Computed values

Within LDA, MoReS4 [P-6m2] (at 1 GPa) is found to have a net magnetic moment of 0.00 μB/atom.
Within PBEsol, copper cobalt tin selenide [Fmm2] (+3% uniaxial strain along [001]) is found to have a net magnetic moment of 0.00 μB/atom.
TiScO3 [R3c] (on the lattice of TiInO3) was studied in LDA, where its net magnetic moment equals 0.15 μB/atom.
ordered ReS0.5Se1.5 [P-6m2] (on the lattice of W2SSe3) was studied in PBE+D3(BJ), where its net magnetic moment equals 0.00 μB/atom.
Fe2PtPd [Pmmm] (on the lattice of Fe2PtNi) was studied in revPBE, where its net magnetic moment equals 1.55 μB/atom.
Within HSE03, SnVGe2 [P-4m2] is found to have a net magnetic moment of 0.25 μB/atom.
Within PBEsol, LiNiP2O7 [C2] (+1.6% biaxial strain in the (100) plane, other dimensions held) is found to have a net magnetic moment of 0.09 μB/atom.
Ca3Ti2VO9 [Cmcm] was studied in PBE+U, where its net magnetic moment equals 0.07 μB/atom.
MnPtAgGe [F-43m] was studied in AM05, where its net magnetic moment equals 1.03 μB/atom.
Mn2SbAs [P-6m2] was studied in LDA, where its net magnetic moment equals 1.41 μB/atom.
Ca2CrPO6 [Cmc21] was studied in r2SCAN, where its net magnetic moment equals 0.00 μB/atom.
A free-standing 2D crystal of VMo2S6 (on the lattice of VSn2S6) was studied in revPBE, where its net magnetic moment equals 0.11 μB/atom.
Fe3Ni4 [C2/m] (-2% biaxial strain in the (100) plane) was studied in WC, where its net magnetic moment equals 1.50 μB/atom.
Within PBE, ordered CrZr0.5Ti0.5N2 [Pmm2] (+1.5% uniaxial strain along [010], other dimensions held) is found to have a net magnetic moment of 0.55 μB/atom.
TaRuC2 [P4/mmm] was studied in SCAN, where its net magnetic moment equals 0.20 μB/atom.
Within PBEsol, Mn3CoN [R3m] is found to have a net magnetic moment of 0.78 μB/atom.